First-principles data

We ran LAK on r2SCAN geometries on a Ga atom (bonded to 4 O; 3.46 Å from the defect) at an O vacancy holding one H (charge -1; as H on metal; the missing O was bonded to 2 In and 1 Ga; nearest metals Ga at 1.6 Å, In at 2.1 Å, In at 2.7 Å, Ga at 3.5 Å and Ga at 3.6 Å) in non-crystalline InGaZnO$_4$ formed by cooling at 270 kelvin per picosecond (remark: such values missed their lab check; a learned potential made the glass; it may ionize in a larger cell; metals trap two of the electrons, and in HSE06 such forms are almost never as stable as charge +1) and found that its quadrupole coupling C_Q of ⁷¹Ga is 12.9 MHz.